1. Ba3InN (C2/m): r²SCAN root-mean-square Fermi velocity 2.57 10⁵ m/s
2. Nb3Pt (Cm): r²SCAN root-mean-square Fermi velocity 1.86 10⁵ m/s